Crystal  Space group  System  Functional  Remark  Result  measured
Li2HgSiSSe3  Cm, monoclinic  -  TPSS  doubtful: it includes the strain energy of another functional's geometry  ΔHf -0.79 eV/atom  -
TiNbSn2As2  P4mm  -  SevenNet-0 (machine-learned potential)  -  elastic constant C44 20.60 GPa; Poisson's ratio (Hill) 0.355; longitudinal sound speed in the polycrystalline material 4.646 km s⁻¹; isotropic aggregate VS 2.204 km s⁻¹; Debye temperature from elastic constants 273.4 K  -
Mg2InGa3O8  R-3m, rhombohedral  -  DFT-PBEsol  -  εs 10.6  -
Cd3HgS2Te2  P3m1, trigonal  +2% axial strain along [0001] at fixed cross-section  DFT-HSE06  doubtful: the gap is so narrow that the bands may be crossed or inverted  calculated E_gap 0.13 eV  -
KRbH2F4  I422, tetragonal  -  DFT-PBEsol  -  ΔHf -2.31 eV/atom  -
YSH  P6_3/mmc, hexagonal  (11-20) plane strained biaxially by +1%  SCAN+rVV10  -  ΔE vs. the undeformed cell 1.455 meV per atom; average in-plane normal stress (+ tensile, − compressive) 2.091 GPa  -
MgScInZn  Pmmm, orthorhombic  -  DFT-PBEsol  -  V/N 19.5 Å3/atom  -
InRh2NiC  P4/mmm  -  MACE-MPA-0 (machine-learned potential)  -  V/N 13.0 Å3/atom  -
InGaAl3Sb5  Imm2, orthorhombic  -  r²SCAN+SOC  -  electron effective mass 0.10 m₀  -
K5CuO2Te  P4/mmm  -  PET-MAD-S 1.6 (machine-learned potential)  without LO-TO splitting  highest optical phonon frequency at Γ 630 1/cm  -
ZrAlZn  I4mm, tetragonal  -  DFT-HSE06  without LO-TO splitting  highest optical phonon frequency at Γ 267 1/cm  -
Nb3Rh  Fm-3m, cubic  -  DFT-PBEsol  -  DOS within ~0.2 eV of EF 0.655 states/eV per atom; mean Fermi velocity ⟨vF⟩ 3.765 10⁵ m/s; free-carrier plasma energy averaged over all directions 4.457 eV; ⟨ρλ⟩ (orientational average) 12.18 10⁻¹⁶ Ω m²  -
ScRhAgAu  Pmmm, orthorhombic  -  PET-MAD-S 1.6 (machine-learned potential)  -  wavenumber of the lowest-lying optical phonon at the Brillouin zone centre (negative if imaginary) 101.3 1/cm  -
Y2ZrN3  P-3m1  at 4 GPa  DFT-PBEsol  without LO-TO splitting  highest optical phonon frequency at Γ 521 1/cm  -
MgRhCu2  I4/mmm, tetragonal  -  DFT-PBEsol  -  Debye temperature from elastic constants 317.9 K  -
LiGaO2  I-42d, tetragonal  -  DFT-PBEsol  -  ΔHf -2.07 eV/atom  -
Mo2TiSi3  Amm2  -  MS1  -  ΔHf -0.28 eV/atom  -
InNiVBr6  P312  -  DFT-r2SCAN  not the ground state  ΔHf -1.02 eV/atom  -
MgYCu2  P4/mmm  on the lattice of MgScCu2  DFT-r2SCAN  -  DOS within ~0.2 eV of EF 0.481 states/eV per atom; mean Fermi velocity ⟨vF⟩ 6.320 10⁵ m/s; free-carrier plasma energy averaged over all directions 6.135 eV; intraband plasma energy for polarisation parallel to the basal plane 6.025 eV; c-axis Drude plasma frequency 6.351 eV; ⟨ρλ⟩ (orientational average) 9.657 10⁻¹⁶ Ω m²  -
Zn2SiO4  I-42d, tetragonal  under an applied pressure of 6 GPa  DFT-HSE06  -  calculated lowest direct band-gap energy E_dir 4.982 eV  Zn2SiO4 (willemite, R-3) at ambient pressure: band gap 5.4 eV
Pb2ZnSe3  Cc, monoclinic  -  DFT-HSE06  -  ρ_calc 6.576 g cm⁻³; mean nearest-neighbour distance 2.594 angstrom; lattice constant a 9.328 angstrom; lattice constant b 12.61 angstrom; cell parameter along the c axis 7.052 angstrom; β angle of the conventional unit cell 119.2 deg  -
Ga2AlN2P  P3m1, trigonal  (11-20) plane strained biaxially by -1%  DFT-HSE06  -  calculated E_gap 0.00 eV  -
In2CoNiSb2  R3m  +0.5% biaxial strain in the (10-10) plane  N12  -  DOS within ~0.2 eV of EF 0.375 states/eV per atom; ΔE vs. the undeformed cell 0.400 meV per atom; average in-plane normal stress (+ tensile, − compressive) 0.768 GPa  -
MgLuCuP2  P3m1, trigonal  -  DFT-r2SCAN  doubtful: the gap is so narrow that the bands may be inverted  harmonic average of the effective mass of holes over crystal directions 0.242 m₀  -